formula, space group, case, method, remark, result
Si₂GeO₆, C2, -, DFT (PBEsol), -, lattice constant a 8.666 Å; lattice constant b 4.932 Å; lattice constant c 5.511 Å; density 3.170 g/cm³; mean distance to the nearest neighbour 1.639 Å; β of the conventional cell 90.65 °
NaNb₄O₅F, P4/mmm, -, DFT (PBEsol), -, computed band gap 0.00 eV
Ga2PAs, P3m1, +1.5% shear strain between [11-20] and [1-100], GFN1-xTB (tight binding), -, lowest optical phonon at the zone centre (negative if imaginary) 58.85 cm⁻¹
TiSiC₂, P3m1, -, DFT (PBEsol), -, computed smallest direct gap 1.039 eV
cubic WO₃, -, "ε_[001] = -3%, uniaxial", DFT (PBEsol), -, "energy relative to the unstrained cell 28.30 meV/atom; uniaxial stress, positive in tension -22.50 GPa"
Sn₃SiO₈, R-3, under biaxial strain of -1% in the (0001) plane, optB88-vdW, -, electron effective mass 0.14 m_e
ZnTiCSe, R3m, -, DFT (r2SCAN), -, volume 17.7 Å³/atom
HfSiO₄, P-6m2, under biaxial strain of +2% in the (10-10) plane, WC, -, "energy relative to the unstrained cell 6.424 meV/atom; mean in-plane stress, positive in tension 2.310 GPa"
InGaS₂, P-6m2, -, r²SCAN+D3(BJ), -, formation energy -0.76 eV/atom
Hf₂Nb₂Si₃Ge, Pm, -, LAK, -, density of states within about 0.2 eV of the Fermi level 0.458 states/eV per atom
GaTa, Cmmm, "ε_[010] = -3%, uniaxial", MACE-MPA-0 (machine-learned potential), -, volume 16.7 Å³/atom
Sr₂CaMoO₆, I4/m, -, r²SCAN+D3(BJ), without LO-TO splitting, highest zone-center phonon 815 cm-1
InGaP₂, P3m1, -, PET-MAD-S 1.6 (machine-learned potential), -, formation energy -0.40 eV/atom
HfZrS2Se2, -, sheet, HSE03, -, electron affinity 5.04 eV
Ce₂CoAgIn, Pmc2₁, -, DFT (PBE), -, formation energy -0.29 eV/atom
WMoSSe₃, Cm, "+5.4% shear, axes [010] and [100]", PBE+D3(BJ), without LO-TO splitting, highest zone-center phonon 399 cm-1